{"compound": "TaV2Mo8", "space_group": "C2/m", "method": "r²SCAN", "calculated Eg (with SOC) [eV]": 0.00}